Formula  Space group  System  Theory  Remark  Result
AuCu  Pm-3m  -  CHGNet 0.3.0 (machine-learned potential)  -  elastic modulus C11 136.6 GPa; elastic modulus C12 138.9 GPa; elastic modulus C44 33.12 GPa
Co2NiSi2  P3m1  -  MACE-MPA-0 (machine-learned potential)  -  elastic modulus C11 157.0 GPa; elastic modulus C12 158.4 GPa; elastic modulus C13 127.7 GPa; elastic modulus C33 194.4 GPa; elastic modulus C44 67.88 GPa
Cu6Ga  R-3m  fixed Cu6Pb cell  PET-OMAD-S (machine-learned potential)  -  elastic modulus C11 148.1 GPa; elastic modulus C12 67.59 GPa; elastic modulus C13 42.18 GPa; elastic modulus C33 33.58 GPa; elastic modulus C44 22.12 GPa
MnTiZr6  P-6m2  -  MACE-MPA-0 (machine-learned potential)  -  elastic modulus C11 95.68 GPa; elastic modulus C12 105.2 GPa; elastic modulus C13 66.68 GPa; elastic modulus C33 146.7 GPa; elastic modulus C44 21.69 GPa
AlV3C2N2  P-6m2  -  PET-OMat-S (machine-learned potential)  -  elastic modulus C11 476.9 GPa; elastic modulus C12 121.6 GPa; elastic modulus C13 169.2 GPa; elastic modulus C33 691.9 GPa; elastic modulus C44 -197.3 GPa
Mg4PbP2Sb2  P4/mmm  -  PET-OMat-S (machine-learned potential)  -  elastic modulus C11 73.53 GPa; elastic modulus C12 27.23 GPa; elastic modulus C13 26.27 GPa; elastic modulus C33 50.25 GPa; elastic modulus C44 -8.87 GPa
Li5Ge  R32  -  DFT (r2SCAN)  doubtful: the cell is unstable against strain in DFT  elastic modulus C11 28.46 GPa; elastic modulus C12 41.39 GPa; elastic modulus C13 5.56 GPa; elastic modulus C33 72.61 GPa; elastic modulus C44 9.38 GPa
TiMnPtTl  F-43m  -  PET-OMat-S (machine-learned potential)  -  elastic modulus C11 60.58 GPa; elastic modulus C12 89.85 GPa; elastic modulus C44 47.36 GPa
InSH  P-6m2  -  PET-OMAD-S (machine-learned potential)  -  elastic modulus C11 91.59 GPa; elastic modulus C12 117.4 GPa; elastic modulus C13 61.51 GPa; elastic modulus C33 163.0 GPa; elastic modulus C44 -3.62 GPa
TaPt  Pm-3m  -  GAM  doubtful: the cell is unstable against strain in DFT  elastic modulus C11 145.0 GPa; elastic modulus C12 259.6 GPa; elastic modulus C44 80.84 GPa
ZnPbSSe  R3m  -  DFT-PBEsol  doubtful: the cell is unstable against strain in DFT  elastic modulus C11 70.37 GPa; elastic modulus C12 54.77 GPa; elastic modulus C13 18.28 GPa; elastic modulus C33 18.19 GPa; elastic modulus C44 0.05 GPa
Co2NiGa  P4/mmm  fixed Pt2NiGa cell  PET-OMat-S (machine-learned potential)  -  elastic modulus C11 74.22 GPa; elastic modulus C12 36.95 GPa; elastic modulus C13 69.45 GPa; elastic modulus C33 65.57 GPa; elastic modulus C44 49.72 GPa
Pd2Co3In3  P-62m  -  MACE-MPA-0 (machine-learned potential)  -  elastic modulus C11 93.44 GPa; elastic modulus C12 143.6 GPa; elastic modulus C13 90.15 GPa; elastic modulus C33 113.0 GPa; elastic modulus C44 36.78 GPa
Zr2CoPtCu2Al2  P-4m2  -  DFT (r2SCAN)  doubtful: the cell is unstable against strain in DFT  elastic modulus C11 191.6 GPa; elastic modulus C12 149.9 GPa; elastic modulus C13 144.5 GPa; elastic modulus C33 203.9 GPa; elastic modulus C44 -60.20 GPa
Ru2ZnGa  I4/mmm  -  PET-OMat-S (machine-learned potential)  -  elastic modulus C11 174.9 GPa; elastic modulus C12 209.5 GPa; elastic modulus C13 123.7 GPa; elastic modulus C33 203.3 GPa; elastic modulus C44 67.68 GPa; frequency of the highest optical mode at Γ in the computed cell 220.5 cm-1
LaNbS4  I41/a  fixed LaVS4 cell  SevenNet-0 (machine-learned potential)  -  elastic modulus C11 93.51 GPa; elastic modulus C12 63.80 GPa; elastic modulus C13 52.40 GPa; elastic modulus C33 75.46 GPa; elastic modulus C44 13.64 GPa
MnCo15  Pm-3m  -  SevenNet-l3i5 (machine-learned potential)  -  elastic modulus C11 112.7 GPa; elastic modulus C12 122.8 GPa; elastic modulus C44 146.3 GPa
UCr2  Fd-3m  -  hybrid DFT (HSE06)  doubtful: the cell is unstable against strain in DFT  elastic modulus C11 136.5 GPa; elastic modulus C12 243.6 GPa; elastic modulus C44 -97.85 GPa
Ca3In2O5Se  P4/mmm  -  DFT (r2SCAN)  doubtful: the cell is unstable against strain in DFT  elastic modulus C11 152.8 GPa; elastic modulus C12 141.6 GPa; elastic modulus C13 55.34 GPa; elastic modulus C33 113.2 GPa; elastic modulus C44 -1.70 GPa
Ca2SbI  P3m1  -  PET-OMat-S+D3(BJ) (machine-learned potential)  -  elastic modulus C11 44.24 GPa; elastic modulus C12 17.29 GPa; elastic modulus C13 17.06 GPa; elastic modulus C33 54.92 GPa; elastic modulus C44 -3.15 GPa
Ir3RhPt2  P3m1  -  MACE-MPA-0 (machine-learned potential)  -  elastic modulus C11 514.5 GPa; elastic modulus C12 228.8 GPa; elastic modulus C13 185.7 GPa; elastic modulus C33 388.1 GPa; elastic modulus C44 -11.15 GPa
Ag5CoAl4  P4/mmm  -  PET-OMat-S (machine-learned potential)  -  elastic modulus C11 65.60 GPa; elastic modulus C12 91.11 GPa; elastic modulus C13 82.12 GPa; elastic modulus C33 160.6 GPa; elastic modulus C44 36.56 GPa
BiGe6As  R3m  -  PET-OMat-S (machine-learned potential)  -  elastic modulus C11 28.07 GPa; elastic modulus C12 73.71 GPa; elastic modulus C13 33.20 GPa; elastic modulus C33 52.12 GPa; elastic modulus C44 -84.22 GPa
Sb3AlN2As2  P3m1  -  hybrid DFT (HSE06)  doubtful: the cell is unstable against strain in DFT  elastic modulus C11 99.22 GPa; elastic modulus C12 31.81 GPa; elastic modulus C13 3.98 GPa; elastic modulus C33 10.03 GPa; elastic modulus C44 -2.71 GPa
Ti2N2O  P-3m1  -  hybrid DFT (HSE06)  doubtful: the cell is unstable against strain in DFT  elastic modulus C11 373.0 GPa; elastic modulus C12 218.0 GPa; elastic modulus C13 158.8 GPa; elastic modulus C33 296.9 GPa; elastic modulus C44 95.69 GPa
Zr4Nb4Mo  I4/mmm  -  PET-OMat-S (machine-learned potential)  -  elastic modulus C11 159.0 GPa; elastic modulus C12 77.87 GPa; elastic modulus C13 82.08 GPa; elastic modulus C33 175.9 GPa; elastic modulus C44 -2.04 GPa
SnCdZn2O4  P3m1  -  MACE-MPA-0 (machine-learned potential)  -  elastic modulus C11 115.1 GPa; elastic modulus C12 73.30 GPa; elastic modulus C13 69.73 GPa; elastic modulus C33 167.7 GPa; elastic modulus C44 -72.79 GPa
Y3O4Br  P4/mmm  -  hybrid DFT (HSE06)  doubtful: the cell is unstable against strain in DFT  elastic modulus C11 190.0 GPa; elastic modulus C12 63.67 GPa; elastic modulus C13 15.50 GPa; elastic modulus C33 83.58 GPa; elastic modulus C44 -12.13 GPa
CaAl2  R-3m  -  PET-MAD-S 1.6 (machine-learned potential)  doubtful: it relaxed to a cell whose proportions differ from the given one's by over 8%  elastic modulus C11 32.60 GPa; elastic modulus C12 31.79 GPa; elastic modulus C13 38.50 GPa; elastic modulus C33 115.8 GPa; elastic modulus C44 43.80 GPa
AgCuIn  I4/mmm  -  PET-MAD-S 1.6 (machine-learned potential)  -  elastic modulus C11 92.75 GPa; elastic modulus C12 66.01 GPa; elastic modulus C13 65.16 GPa; elastic modulus C33 142.9 GPa; elastic modulus C44 -15.18 GPa
lead monotelluride  P63/mmc  starting prototype: wurtzite  DFT (r2SCAN)  -  elastic modulus C11 42.26 GPa; elastic modulus C12 45.79 GPa; elastic modulus C13 6.60 GPa; elastic modulus C33 87.89 GPa; elastic modulus C44 9.45 GPa; total energy with respect to the NiAs structure type 84.57 meV/atom
RuPtAgAl  F-43m  -  MACE-MPA-0 (machine-learned potential)  -  elastic modulus C11 150.4 GPa; elastic modulus C12 169.9 GPa; elastic modulus C44 62.58 GPa